First-principles data

We ran r2SCAN+rVV10 on a surface Al atom (bonded to 5 O, and to F of the adsorbate; level with the adsorbate-free surface's top heavy atom) beside reacted HF (split into F (on Al) and H (on O)) on bare (1-102) surface of α-Al2O3 (θ = 0.82 nm⁻²) (remark: other products may be lower) and found that its shortest Al–O bond length is 1.79 angstrom, its largest bond length d(Al–O) is 2.23 angstrom and its r(Al_surf–F_ads) is 1.72 angstrom.